Computed values

trigonal WVSi2C4 [P3m1] | HSE06 hybrid DFT | formation energy 0.11 eV per atom
tetragonal diiron carbide (Fe2C) [I4/mcm] | r2SCAN meta-GGA | density 7.686 g/cm³ | mean distance to the nearest neighbour 2.116 Å | lattice constant a 4.840 Å | lattice constant c 4.564 Å | mean distance from the C site to its 10 nearest neighbours 2.149 Å; vs expt.: Fe2C (phase not stated): density = 7.16 g/cm³ (X-ray density)
trigonal ordered PbBe2S1.5Se1.5 [P3m1], using the Hg2Be4S3Se3 cell parameters | HISS+SOC | calculated band gap 0.51 eV
tetragonal LiBTiO4 [I-4] | GGA-PBEsol | electron effective mass 3.37 electron masses